Within MACE-MPA-0 (machine-learned potential), tetragonal HfCoPdSi₂ (space group I-4m2) is found to have an elastic constant C44 of 74.93 GPa.